Computed values

1. α-cristobalite SiO2(101) with 4.9 single silanols per nm², band of the bend of OH bonded to Si (mixed with the Si-O stretch of OH bonded to Si; motion of the slab's own bonds; 4 modes per cell) at the reacting site before the step La-O-H* + HfCl4 → La-O-HfCl3* + HCl (earlier: LaCp3 binds at O-H and loses Cp as CpH, then H2O replaces the grafted group's Cp with OH, releasing CpH (twice)), 1.6 nm² cell: r2SCAN+rVV10 (remark: not checked against measurements; other bonds also changed, which the equation doesn't show) infrared intensity (per cell, field normal to the surface) 58 km/mol